crystal & symmetry & theory & density of states within about 0.2 eV of the Fermi level [states/eV per atom] \\
\hline
BiOPb₄Sb & I4mm, tetragonal & DFT-PBEsol & 0.225 \\